The initial uptake of trichloro(cyclopentadienyl)hafnium after the inhibitor aniline (100 Pa; a layer with a one-molecule gap in each cell wherever it stays) on bare W(110) versus amorphous SiO2 with 4.1 OH per nm² (precursor at 10 Pa) was studied in transition-state theory on r2SCAN+rVV10 (no better than guessing on published processes) (remark: this method missed its lab check on sticking probabilities; first steps on ideal surfaces, not a film's selectivity; one patch of a glass that a learned potential made; the slab has a lower form; this approach missed its lab check on selectivity; uptake on SiO2 may be too low; uptake on W(110) may be too high), where its log10 of the uptake rate on W(110) over that on SiO2 (150 °C) equals 1.2, its log10 of the uptake rate on W(110) over that on SiO2 (250 °C) equals 2.2 and its log10 of the uptake rate on W(110) over that on SiO2 (350 °C) equals 2.8.